Calculated properties

| formula | case | functional | remark | areal density of contacts from the film's O to the electrode's Ru [per nm²] | shortest length of contacts from the film's O to the electrode's Ru [Å] | mean length of contacts from the film's O to the electrode's Ru [Å] | areal density of contacts from the film's Y to the electrode's Ru [per nm²] | shortest length of contacts from the film's Y to the electrode's Ru [Å] | mean length of contacts from the film's Y to the electrode's Ru [Å] |
|---|---|---|---|---|---|---|---|---|---|
| ferroelectric Pca2_1 Hf0.5Zr0.5O2(111) film sandwiched between Ru(0001) electrodes under short-circuit conditions | 6 cation planes thick, ordered alloy, hcp Ru strained to fit the film, abrupt single-domain model, polarization counted from cubic fluorite, with Y in place of all the outermost cations and 1/2 O removed for each outermost cation at its top interface, polarized away from the top interface, at the interface that the polarization points away from | r²SCAN+rVV10 | not checked against measurements; the film reconstructed here | 13.3 | 2.12 | 2.22 | 35.3 | 3.02 | 3.52 |